Calculated properties

[NbOF₂(OH)₂(H₂O)]- in aqueous media (distorted octahedral singlet complex) was studied in ωB97M-V/SMD//B3LYP-D4 with no outer waters, where its intrinsic atomic orbital charge on Nb equals 1.89 e, its mean intrinsic atomic orbital charge per F ligand equals -0.62 e, its mean intrinsic atomic orbital charge per hydroxide ligand equals -0.49 e, its intrinsic atomic orbital charge on the oxo ligand equals -0.75 e, its intrinsic atomic orbital charge on the water ligand equals 0.10 e and its intrinsic atomic orbital charge on the most positive H equals 0.426 e.